rev-vdW-DF2 with spin-orbit coupling gives AbbA BccB AbbA BaaB-stacked 4-layer GaSe (sites lettered from the bottom, anions in capitals) (remark: not checked against measurements) a share of the conduction band minimum on layer 1 from the bottom of 21 %, a share of the conduction band minimum on layer 2 from the bottom of 29 %, a share of the conduction band minimum on layer 3 from the bottom of 29 % and a share of the conduction band minimum on layer 4 from the bottom of 21 %.